Calculated properties

rock-salt RbI [Fm-3m] by r2SCANh -> electronic permittivity 2.61; vs measured: electronic permittivity = 2.61 (low temperature)
BaSm<sub>2</sub>ZnO<sub>5</sub> [No. 62] by PBE+D3 -> electronic permittivity 4.67
cassiterite (tin dioxide), on the r2SCAN structure by GGA-PBEsol (remark: on the structure from r²SCAN) -> electronic permittivity 4.64; vs measured: electronic permittivity = 3.92 (rutile, low temperature)
baghdadite (Ca<sub>3</sub>ZrSi<sub>2</sub>O<sub>9</sub>) by HSEsol -> electronic permittivity 3.02
2H-zinc sulphide by HSE -> electronic permittivity 5.09; vs measured: ZnS (zincblende, F-43m): electronic permittivity = 5.07
indium(I) iodide [No. 63], on the r2SCAN+rVV10 structure by r2SCAN+rVV10 with independent particles and G0W0's gap -> electronic permittivity 8.11; vs measured: electronic permittivity = 7.7
tremolite (Ca<sub>2</sub>Mg<sub>5</sub>Si<sub>8</sub>O<sub>22</sub>(OH)<sub>2</sub>) by revPBE+D3 -> electronic permittivity 2.76
rock salt sodium chloride [No. 225] by HSEsol -> electronic permittivity 2.44; vs measured: electronic permittivity = 2.32